Task: estimate the BEEF-vdW on rev-vdW-DF2 geometries result for an ordered monolayer of the phosphonic acid C18H39O3P (R-PO(OH)2 → RPO3H* + ½ H2, R = octadecyl) on pristine Ir(111) (3.93 molecules per square nanometre, with 1 in the computational cell) (remark: this kind of calculation missed its lab check; such changes were mostly too negative).
Answer: WF shift vs. uncoated substrate -1.95 eV

Task: estimate the r2SCAN+rVV10 result for the band of the antisymmetric Si-N stretch of NH2 bonded to two Si (one mode per cell) at the reacting site after the step N-MoCl4* + NH3 → N-MoCl3(NH2)* + HCl (earlier: MoCl5 binds at N-H and loses Cl as HCl; one surface proton had also moved) on (0001) face of beta-Si3N4 carrying 6.0 NH2 sites and 6.0 NH sites per nm² (cell area 1.5 nm²) (remark: not checked against measurements; the product may have lower forms; less sure, as it couples to atoms that were held).
Answer: infrared intensity per cell for polarization perpendicular to the surface 1.7 km/mol

Q: What does DD-RSH-CAM give for a silver substitutional on magnesium (Ag(Mg)) in normal spinel MgAl2O4 (remark: this charge state isn't settled)?
A: The d_NN(Ag–O) at q = +3 is 1.96 angstrom and the Ag dopant offset from the lattice site at q = +3 is 0.15 angstrom.

Q: What does r2SCAN meta-GGA give for an In atom (bonded to 6 O; 3.85 Å from the defect) at an O vacancy holding two H (charge 0; as two H on metals; the missing O was bonded to 1 In, 1 Ga and 1 Zn; nearest metals Ga at 1.8 Å, Zn at 1.9 Å, In at 2.2 Å, Ga at 3.2 Å and Ga at 3.5 Å) in a-In–Ga–Zn–O with cation ratio In:Ga:Zn = 3:2:1 (remark: not checked against measurements; a learned potential made the glass; with the core hole its sign may differ)?
A: The initial-state In 1s binding energy relative to the average for indium in the defect-free film is 0.15 eV and the In 1s BE shift (initial state only, same atom, defective minus pristine) is -0.14 eV.

Task: estimate the HSE06 hybrid DFT result for the near-interfacial Au_Si defect with H incorporated in SiO2-on-Si(001) (at a depth of 3.6 Å in the Si from interface 1) (remark: one site in one model; not checked against measurements).
Answer: thermodynamic transition level ε(0/-1) relative to the Si valence band maximum 0.84 eV

Task: estimate the PBEsol on HSE06 geometries result for Be on Ga's site next to Zn on Ga's site in wurtzite GaN [P63mc] (charge -1, spin 1/2, about C1 symmetry, nucleus: N with 1 Be at 1.83 Å and 3 Ga at 1.94 to 1.95 Å, 2.82 Å from the atom with the most spin).
Answer: isotropic hyperfine parameter A_iso of ¹⁴N 9.49 MHz, ¹⁴N dipolar HFCC A_dip (A∥ = A_iso + 2A_dip) 4.38 MHz, e²Qq/h (¹⁴N) -0.53 MHz and spin-up minus spin-down electron count in the atom's Voronoi cell 0.087 electrons

Q: What does G0W0@ωB97X-D3(BJ)//ωB97X-D3(BJ) give for gaseous VO(NH2) (name: amidooxovanadium) (remark: not checked against measurements)?
A: The E_B of occupied level 7 (numbered from the HOMO, degenerate levels grouped) is 11.6 eV, the E_B of occupied level 8 (numbered from the HOMO, degenerate levels grouped) is 13.2 eV, the E_B of occupied level 9 (numbered from the HOMO, degenerate levels grouped) is 15.8 eV, the E_B of occupied level 10 (numbered from the HOMO, degenerate levels grouped) is 25.5 eV and the E_B of occupied level 11 (numbered from the HOMO, degenerate levels grouped) is 26.9 eV.

Q: What does HSE06 on r2SCAN geometries give for an O atom (bonded to 2 In and 2 Zn; 3.85 Å from the defect) at interstitial H (charge +1; as a hydroxyl; nearest metals Zn at 2.2 Å, Zn at 2.5 Å, In at 2.7 Å, In at 2.8 Å and Zn at 2.8 Å) in amorphous In-Zn mixed oxide with a molar In-to-Zn ratio of 1:3 (remark: such values missed their lab check; a learned potential made the glass)?
A: The oxygen-17 quadrupolar coupling C_Q is -2.22 MHz.

Task: estimate the optB86b-vdW on r2SCAN geometries result for Cr solute in Ta2C [P-3m1] (element-rich limits at μ_i = μ_i(pure element) or where a vacancy formation energy reaches zero, other compounds neglected) (remark: the same calculation in r2SCAN missed its lab check).
Answer: activation energy for Ta-vacancy-mediated diffusion at equilibrium under Ta-rich conditions, referenced to the most stable site 8.29 eV and C-rich equilibrium activation enthalpy of diffusion via V_Ta, with its most stable site as the zero of energy 7.30 eV

Task: estimate the HSE06 ΔSCF result for an O atom (bonded to 1 Hf at 2.09 Å and 3 In at 2.22 to 2.39 Å; 2.3 Å from the defect's centre; 2.1 Å into the amorphous In2O3 from the interface) at an O vacancy (charge +2; 2.6 Å into the amorphous In2O3 from the interface) in a stack of amorphous HfO2 on amorphous In2O3 (remark: atoms' shifts narrowly missed their lab check; one small model of the interface; includes a wider rearrangement of the stack).
Answer: O 1s core-level shift with respect to the mean binding energy in the interior of a-In2O3 without the defect 0.53 eV

Task: estimate the LAK on r2SCAN geometries result for an O atom (of a hydroxyl; neighbours Ga at 1.91 Å (which has 3 O), Zn at 1.98 Å (4 O); H at 0.966 Å; 0.97 Å from the defect) at interstitial H (charge -1; as a hydroxyl; nearest metals Zn at 2.3 Å, Ga at 2.5 Å, Ga at 3.1 Å, Zn at 3.4 Å and Ga at 3.4 Å) in amorphous Ga-Zn mixed oxide with a molar Ga-to-Zn ratio of 2:1 (remark: such values missed their lab check; a learned potential made the glass; metals trap two of the electrons; the sign means little, as η is near 1).
Answer: oxygen-17 quadrupolar coupling C_Q -6.91 MHz and electric field gradient asymmetry parameter 0.86

Q: What does HSE06-D3(BJ)//r2SCAN+rVV10 give for the etch step *HfF4 + HF(g) → *HfF4-F + H (on 1 O), where F is shared with Hf (HF splitting its H-F bond) on a-HfO2 surface, F surface density 6.7 nm⁻² (initial bond lengths at one Hf site: Hf–O 1.96, 2.03, 2.03 Å, Hf–F 2.16, 2.18, 2.25, 2.43 Å, cell area 1.19 nm²) (remark: not checked against measurements; a barrierless path may exist; a higher saddle may lie on the way; one patch of a glass that a learned potential made; one site of one small amorphous model; other bonds change too; the product isn't quite the equation's; the saddle covers only a later part of the step; the saddle covers only part of the step; the surface is metastable, as it has a lower form)?
A: The reverse barrier is 0.09 eV.